Computed values

| Compound | Symmetry | Case | Method | Remark | net spin moment [μB per atom] |
|---|---|---|---|---|---|
| RhPd | No. 187 | in the PtPd lattice | TM | - | 0.53 |
| Cr2MoFe | Fm-3m | on the lattice of V2MoFe | PBEsol+SOC | - | 0.52 |
| Ta2BeCo3 | No. 166 | in the Ta2BeNb3 lattice | r2SCAN+rVV10 | - | 1.24 |
| SrFe2S4 | No. 87 | - | HSE03 | - | 0.00 |
| VTi2Se6 | No. 148 | in the SnTi2Se6 lattice | r2SCAN+D3(BJ)-ATM | - | 0.14 |
| Cs2MnCl4Br2 | No. 139 | - | HSE | - | 0.33 |
| BaSrFe2N6 | Fm-3m | - | WC | - | 0.64 |
| VSe2 | R3m | - | r2SCAN+D3(BJ)-ATM | - | 0.33 |
| χ-WCo3 | - | biaxially strained by -1% in the (0001) plane | HSE | - | 0.64 |
| Li2CdTi6C3 | Cm | - | vdW-DF-C09 | - | 0.06 |
| MnNbPt2 | No. 123 | - | HSE | - | 0.55 |
| Ce2NBi | P4/nmm | - | r2SCAN+SOC | - | 0.46 |
| InPbCrF6 | No. 143 | - | DFT-LDA | - | 0.33 |
| Y2RuFeZn | No. 44 | - | optB88-vdW | - | 0.33 |
| MnO | P42/mmc | - | r²SCAN | not the ground state | 1.92 |
| Co4Al3Ge | No. 47 | - | PBEsol+SOC | - | 0.18 |